Simulation summary

zinc-blende AlAs [F-43m], Fe on Al's site, charge -1, 4 unpaired electrons, no free-carrier scattering, 1e20 defects/cm³ / r2SCAN + T-matrix and Boltzmann transport (remark: this method missed its lab check on dopants that give free carriers; leaves out scattering by the defect's spin or reorientation) / lattice thermal conductivity at 300 K with defect scattering from the mass difference only: 75.6 W/mK
zinc blende AlSb, Si$_{Sb}$, q = -1, no scattering by free electrons or holes / HSE06 (partly with r2SCAN force constants) + T-matrix and Boltzmann transport (remark: the same calculation in r2SCAN missed its lab check on dopants that give free carriers; the defect's scattering is probably a little low) / lattice contribution to the thermal conductivity at 300 K with 1 × 10¹⁷ defects per cm³: 68.4 W/mK / κ$_{lat}$(300 K) at a defect concentration of 1×10¹⁸ cm⁻³: 66.7 W/mK / phonon thermal conductivity at 300 K and a defect density of 1 × 10¹⁹ cm⁻³: 57.0 W/mK / k$_{ph}$ (300 K, defect conc. 1e20 cm⁻³): 34.4 W/mK / lattice thermal conductivity at 300 K for a defect concentration of 1 × 10²¹ cm⁻³: 13.4 W/mK
wurtzite AlN, Zn$_{Al}$, charge state -1, free-carrier scattering neglected, defect concentration 1 × 10²⁰ cm⁻³, directionally averaged / r2SCAN + T-matrix and Boltzmann transport (remark: this method missed its lab check on dopants that give free carriers) / lattice thermal conductivity at 300 K with defect scattering from the mass difference only: 203 W/mK
cubic BP, C$_{i}$, net charge +1, 1 unpaired e⁻, 1E20 defects/cc, free-carrier scattering omitted / PBEsol (partly with r2SCAN force constants) + T-matrix and Boltzmann transport (remark: the same calculation in r2SCAN missed its lab check on dopants that give free carriers; leaves out scattering by the defect's spin or reorientation; from a small supercell, whose images affect the defect strongly) / phonon thermal conductivity at 300 K including only the defect's force-constant perturbation and not its mass: 192 W/mK
hexagonal GaN, averaged over crystallographic directions / PBEsol (partly with r2SCAN force constants) + Boltzmann transport (3- and 4-phonon scattering) (remark: only informally compared with measurements) / isotopically pure lattice thermal conductivity at 300 K: 302 W/mK
c-BN, As$_{i}$, q = +3, defect density 1×10²⁰ cm⁻³, without phonon-carrier scattering / r2SCAN + T-matrix and Boltzmann transport (remark: this method missed its lab check on dopants that give free carriers; the defect's scattering is probably a little low) / lattice thermal conductivity at 300 K with a boundary scattering length of 20 nm: 45.1 W/mK / lattice thermal conductivity at 300 K with a boundary scattering length of 100 nm: 85.9 W/mK / lattice thermal conductivity at 300 K with a boundary scattering length of 1000 nm: 128 W/mK
diamond cubic Si [Fd$\bar{3}$m, cubic], Nb$_{Si}$, 1×10²⁰ cm⁻³ defects in the +1 charge state, Nb displaced from the lattice site on relaxation, without phonon–carrier scattering / HSE06 (partly with r2SCAN force constants) + T-matrix and Boltzmann transport (remark: the same calculation in r2SCAN missed its lab check on dopants that give free carriers; from a small supercell, whose images affect the defect strongly) / lattice thermal conductivity at 300 K with a boundary scattering length of 20 nm: 11.4 W/mK / lattice thermal conductivity at 300 K with a boundary scattering length of 100 nm: 19.4 W/mK / lattice thermal conductivity at 300 K with a boundary scattering length of 1000 nm: 29.9 W/mK
4H-carborundum [P6_3mc, no. 186], Mn atom occupying a C lattice site, 4H, C(k) site, q = +2, 3 unpaired electrons, off-center Mn resembling an interstitial-vacancy pair, phonon-carrier scattering neglected, defect concentration 1×10²⁰ cm⁻³ / r2SCAN + T-matrix and Boltzmann transport (remark: this method missed its lab check on dopants that give free carriers; the defect's scattering is probably a little low; leaves out scattering by the defect's spin or reorientation) / lattice thermal conductivity perpendicular to the c axis at 300 K: 147 W/mK / κ$_{ph}$(300 K) along c: 136 W/mK
cubic C [Fd$\bar{3}$m, cubic], S$_{C}$, defect charge +1, spin moment 1 μ$_{B}$, phonon-electron scattering not included / PBEsol (partly with r2SCAN force constants) + T-matrix and Boltzmann transport (remark: the same calculation in r2SCAN missed its lab check on dopants that give free carriers; leaves out scattering by the defect's spin or reorientation; from a small supercell, whose images affect the defect strongly; the force constants are rough) / lattice contribution to the thermal conductivity at 300 K with 1 × 10¹⁷ defects per cm³: 2290 W/mK / κ$_{lat}$(300 K) at a defect concentration of 1×10¹⁸ cm⁻³: 2100 W/mK / phonon thermal conductivity at 300 K and a defect density of 1 × 10¹⁹ cm⁻³: 1380 W/mK / k$_{ph}$ (300 K, defect conc. 1e20 cm⁻³): 529 W/mK
rutile SnO$_{2}$ [P4$_{2}$/mnm, tetragonal], Au$_{Sn}$, charge state +1, free-carrier scattering neglected, defect concentration 1 × 10²⁰ cm⁻³, directionally averaged / HSE06 (partly with r2SCAN force constants) + T-matrix and Boltzmann transport (remark: the same calculation in r2SCAN missed its lab check on dopants that give free carriers; the defect's scattering is probably a little low) / lattice thermal conductivity at 300 K with a boundary scattering length of 20 nm: 11.1 W/mK / lattice thermal conductivity at 300 K with a boundary scattering length of 100 nm: 20.5 W/mK / lattice thermal conductivity at 300 K with a boundary scattering length of 1000 nm: 32.1 W/mK
beta-Ga$_{2}$O$_{3}$, vacancy on the Ga sublattice, defect density 1e20 cm⁻³, oct. Ga site, defect charge -3, no ph-e scattering, b < c < a setting / PBEsol (partly with r2SCAN force constants) + T-matrix and Boltzmann transport (remark: the same calculation in r2SCAN missed its lab check on dopants that give free carriers; the defect's scattering is probably a little low; a lower structure may have been missed; this charge state may not be the stable one) / a-axis phonon thermal conductivity at 300 K: 9.61 W/mK / phonon thermal conductivity in the b direction at 300 K: 15.0 W/mK / lattice thermal conductivity perpendicular to the ab plane at 300 K: 13.1 W/mK
zinc blende GaP, Co$_{Ga}$, charge state -1, 3 unpaired electrons, free-carrier scattering neglected, defect concentration 1 × 10²⁰ cm⁻³ / r2SCAN + T-matrix and Boltzmann transport (remark: this method missed its lab check on dopants that give free carriers; the defect's scattering is probably a little low; leaves out scattering by the defect's spin or reorientation; the change in the bonds probably reaches beyond the atoms calculated) / lattice thermal conductivity at 300 K with a boundary scattering length of 20 nm: 7.52 W/mK / lattice thermal conductivity at 300 K with a boundary scattering length of 100 nm: 19.7 W/mK / lattice thermal conductivity at 300 K with a boundary scattering length of 1000 nm: 49.2 W/mK